Simulation summary

The (010) surface of CdHgS2 (Pmc21) (7.2 Å film) was studied in HSE06, where its computed band gap equals 1.92 eV.

A (010) surface slab of Mo3Ti (about 9 Å thick ({110} on the underlying cubic axes), with Ta for the outermost Ti) was studied in HSE12s+SOC, where its computed band gap equals 0.00 eV.